formula, symmetry, system, functional, result
ZnIn2Te4, I-4, +1% biaxial strain in the (001) plane, DFT-LDA, out-of-plane strain normal to (001) -1.070 %
orthorhombic dipotassium triselenide, #36, -3% equibiaxial strain in (010), DFT-LDA, maximum distance from K to its first-shell neighbors 3.688 Å; out-of-plane strain normal to (010) 2.907 %
rhombohedral HfO6Pb2Zr, #160, +1.2% equibiaxial strain in (11-20), GGA-PBE, mean atomic volume 15.1 Å³ per atom
tetragonal BrClCs2, #99, -0.5% equibiaxial strain in (001), GGA-PBE, elastic strain energy 0.351 meV/atom; direction-averaged in-plane stress σip (positive for tension) -0.168 GPa